Within HSE06, Nb2O6Sr [Pbcn, No. 60] is found to have a ΔH_f of -3.0 eV/atom.